Calculated properties

Calculations on Li2PdBr6 [#148] with HSE12 yield a computed band gap of 2.0 eV.